Computed values

| Compound | Symmetry | Theory | Result |
|---|---|---|---|
| Cd$_2$Pb$_2$S$_3$Te | Pm, no. 6 | DFT-PBEsol | electron effective mass 0.26 m_e |
| ordered Mg$_{0.25}$Cd$_{0.75}$S | P$\bar{4}$3m, no. 215 | rev-vdW-DF2 | volume 24.8 Å³/atom |